Crystal  Symmetry  Case  Theory  Enthalpy relative to the P3221 structure [meV/atom]
wurtzite HgTe  -  P = 0.5 GPa  WC  21.87
trigonal Se  No. 152  P = 4 GPa  GGA-PBEsol  0.000